Simulation summary

When TlFeCl6 in R-3 is calculated with SCAN (remark: doubtful: it includes the strain energy of another functional's geometry), the formation energy per atom is -0.88 eV per atom.
When Al2Co in Fm-3m, no. 225 is calculated with PET-OMat-S (machine-learned potential), the formation energy per atom is -0.30 eV per atom.
We ran PBEsol on Hf3NiN in Cmcm and found that its formation energy per atom is -1.07 eV per atom.
We ran optB88-vdW on PbAu6Ti in C2/m, no. 12 (remark: doubtful: it includes the strain energy of another functional's geometry) and found that its formation energy per atom is -0.11 eV per atom.
We ran r²SCAN on TiBi2SrO6 in R3, no. 146 and found that its formation energy per atom is -2.28 eV per atom.
We ran HSE06 on Hg2Zn3SSe4 in R3m and found that its formation energy per atom is -0.62 eV per atom.
When delafossite CuGaO2 is calculated with MACE-MPA-0 (machine-learned potential), the formation energy per atom is -1.47 eV per atom.
When Ga2Ir3Sr in P6/mmm, no. 191 is calculated with SevenNet-0 (machine-learned potential), the formation energy per atom is -0.49 eV per atom.